First-principles data

- Re2S3Se (space group P3m1, #156): DFT-LDA (remark: doubtful: it includes the strain energy of another functional's geometry) ΔEf -0.38 eV per atom
- AlGa4TaTi4 (space group C2/m, #12), uniaxially strained by -1% along [001]: DFT (PBE) unit-cell parameter a 8.991 Å, unit-cell edge length b 4.011 Å, lattice parameter c 8.856 Å, D_calc 7.054 g/cm^3, mean nearest-neighbour distance 2.792 Å, min. Ti–1NN distance 2.771 Å
- AlBN2 (space group R3m, #160), biaxial ε∥ = +1%, (0001) plane: DFT (PBEsol) average volume per atom 8.3 Å³/atom
- TaLuO4 (space group P-4m2, #115): r2SCAN meta-GGA unit-cell parameter a 3.550 Å, lattice parameter c 5.328 Å, D_calc 10.39 g/cm^3, mean nearest-neighbour distance 2.077 Å [measured: TaLuO4 (phase not stated): density 9.75 g/cm³]
- AlSc2YN4 (space group I-4m2, #119), uniaxially strained by +1.5% along [100]: SevenNet-0+D3(BJ) (machine-learned potential) strain energy per atom 2.138 meV per atom, uniaxial stress σ (positive in tension) 3.881 GPa
- BIn2N3 (space group P3m1, #156): MACE-MPA-0 (machine-learned potential) lowest q = 0 optical phonon frequency ν_opt (minus sign if imaginary) -165.6 cm⁻¹
- Co6WTa (space group P4/mmm, #123): PET-OMat-S (machine-learned potential) lowest q = 0 optical phonon frequency ν_opt (minus sign if imaginary) 121.0 cm⁻¹
- SnHgSe2 (space group R-3m, #166), fixed PbSnSe2 cell: DFT (PBE) calculated band-gap energy 0.00 eV
- Cu4NbTi (space group F-43m, #216): DFT (PBEsol) (remark: doubtful) magnetic moment 0.42 μB per atom
- Co2BaSi2 (space group P21/c, #14): DFT (PBE) max. atomic spin moment ms 0.000 μB
- VTiO4 (space group P21/c, #14): PBE+U unit-cell parameter a 7.465 Å, unit-cell edge length b 4.718 Å, lattice parameter c 9.762 Å, lattice angle β of the conventional cell 129.0 degrees
- Si3C2Ge (space group P3m1, #156), P = 4 GPa: DFT-LDA density of electronic states g(E) within roughly 0.2 eV on either side of the Fermi level 0.236 states/eV per atom
- Co3Ge2S2 (space group R-3m, #166), uniaxially strained by +2.4% along [0001]: DFT (PBEsol) density of electronic states g(E) within roughly 0.2 eV on either side of the Fermi level 0.672 states/eV per atom, strain energy per atom 4.701 meV per atom, uniaxial stress σ (positive in tension) 4.611 GPa
- Mo2SeTe3 (space group P3m1, #156): PBE+D3(BJ) GH 39.66 GPa, VRH-averaged elastic modulus E 94.13 GPa, second-order elastic constant C11 146.3 GPa, second-order elastic constant C12 32.01 GPa, second-order elastic constant C13 15.26 GPa
- AuIn4 (space group Ccce), -2% biaxial strain in the (010) plane: WC calculated band-gap energy 0.00 eV
- Au2CsCl3 (space group Cmcm, #63): DFT (PBE) average volume per atom 33.4 Å³/atom
- CrNiBaF7 (space group C2, #5): PBE+U unit-cell parameter a 10.93 Å, unit-cell edge length b 9.988 Å, lattice parameter c 5.601 Å, lattice angle β of the conventional cell 117.4 degrees
- AlGa3P2As2 (space group Cm, #8), uniaxially strained by +0.75% along [001]: DFT (PBE) average volume per atom 22.3 Å³/atom
- Tl2Te5 (space group I4/m): r²SCAN+rVV10 GH 14.39 GPa, VRH-averaged elastic modulus E 35.03 GPa, second-order elastic constant C11 41.14 GPa, second-order elastic constant C12 6.68 GPa, second-order elastic constant C13 10.50 GPa
- BaSrSb4O12 (space group P2/m), -1.5% biaxial strain in the (001) plane: DFT (PBE) strain energy per atom 6.013 meV per atom, average in-plane stress (σxx + σyy)/2 (tensile > 0) -3.932 GPa
- K3PS2Se2 (space group Fmm2): PET-OMAD-S (machine-learned potential) ΔEf -0.93 eV per atom
- InSc3N4 (space group Cmmm, #65), biaxial ε∥ = +1.2%, (001) plane: DFT (PBEsol) unit-cell parameter a 6.423 Å, unit-cell edge length b 9.175 Å, lattice parameter c 3.181 Å, D_calc 5.417 g/cm^3, mean nearest-neighbour distance 2.243 Å, min. N–1NN distance 2.222 Å
- Zr3HfO8 (space group I-42m, #121): DFT (PBE) total energy with respect to the P-4m2-ordered phase -0.134 meV per atom
- FeCo (space group R-3m, #166): SevenNet-l3i5 (machine-learned potential) ΔEf 0.02 eV per atom
- Si2GeSn (space group P3m1, #156), uniaxially strained by -1.6% along [11-20]: r2SCAN meta-GGA density of electronic states g(E) within roughly 0.2 eV on either side of the Fermi level 0.034 states/eV per atom
- Al3As2Sb (space group P3m1, #156), fixed Ga3As2Sb cell: DFT-LDA calculated band-gap energy 0.40 eV
- Ti3ZrO8 (space group C222, #21), uniaxially strained by +2% along [001]: DFT (PBE) average volume per atom 12.5 Å³/atom
- NbTa5C6 (space group P-3m1): PET-OMAD-S (machine-learned potential) GH 151.2 GPa, VRH-averaged elastic modulus E 388.7 GPa, second-order elastic constant C11 494.5 GPa, second-order elastic constant C12 181.0 GPa, second-order elastic constant C13 231.2 GPa, second-order elastic constant C33 437.7 GPa
- wurtzite ZnSe, P = 2 GPa: DFT-LDA directional harmonic mean hole mass ⟨1/mh*⟩⁻¹ 0.283 m_0 [measured: ZnSe (zincblende, F-43m) at ambient pressure: hole mass 0.6 m_e (300 K)]
- Li2BiNbSe6 (space group P4/m), at 0.5 GPa: DFT (PBEsol) density of electronic states g(E) within roughly 0.2 eV on either side of the Fermi level 0.353 states/eV per atom
- B1 InN: DFT (PBEsol) polycrystalline P-wave velocity 6.140 km/s, aggregate shear-wave velocity VS 3.516 km/s, Debye temperature (elastic) 501.1 K, density of electronic states g(E) within roughly 0.2 eV on either side of the Fermi level 0.009 states/eV per atom [measured: InN (P63mc): Debye temperature 660 K (calorimetric, fit over narrow temperature range, heat capacity Debye fit)]
- MoSe2, atomically thin sheet, fixed MoS2 cell: r²SCAN+rVV10+SOC VBM depth below vacuum 5.32 eV